Simulation summary

r²SCAN+rVV10 predicts that an unsupported 8-cation-layer (011) slab cleaved from ferroelectric o-Hf₀.₅Zr₀.₅O₂ (Pca21) (polar axis c, Hf and Zr in alternate planes, bare, faces named by its polarization as cut) (remark: this method missed its lab check; the film left that phase as it relaxed, and what it became depends on the search) has a (d_7,8 − d_bulk)/d_bulk for cation planes numbered from the +P face of -36.4 %. r²SCAN+rVV10 predicts that an unsupported 8-cation-layer (011) slab cleaved from ferroelectric o-HfO₂ (Pca21) (polar axis c, with 1 HCl taken up on each face per 37 Å² cell) (remark: not checked against measurements; it may have no barrier to the lower form; only metastable) has a (d_7,8 − d_bulk)/d_bulk for cation planes numbered from the +P face of -11.0 %.